Compound, Space group, System, Method, Remark, Result
In2SeS, P3m1, holes, HSE06+SOC, -, thermopower at 600 K for a doping level of 1e+18 cm⁻³ 582 μV K⁻¹; thermopower at 600 K for a doping level of 1e+19 cm⁻³ 384 μV K⁻¹; thermopower at 600 K for a doping level of 1e+20 cm⁻³ 198 μV K⁻¹; thermopower at 600 K for a doping level of 1e+21 cm⁻³ 62 μV K⁻¹
Ba4BiAsO, I4mm, -, r2SCAN and r2SCAN+rVV10, signs depend on the cell's orientation, ionic contribution to the Pockels coefficient r33 -2.39 pm/V; ionic contribution to the Pockels coefficient r51 3.13 pm/V; ionic contribution to the Pockels coefficient r13 2.36 pm/V
InMoOF2, P4/mmm, -, r2SCAN+U, has imaginary modes, phonon ω_min (imaginary modes negative) -115 1/cm; max. phonon frequency 734 1/cm; highest longitudinal-optic mode frequency at the Brillouin zone centre 653 1/cm
TiTaV2O6, P1, T/K = 600, r2SCAN+U, -, κ_lat 5.7 W/mK; isotope-pure lattice thermal conductivity (LTC) 5.7 W/mK; polycrystalline lattice thermal conductivity (100 nm grain size) 3.9 W/mK; lattice thermal diffusivity 1.6 mm²/s; ρc_v 3.49 MJ/(m³ K); mode-heat-capacity-weighted average anharmonic linewidth as a percentage of frequency 3.1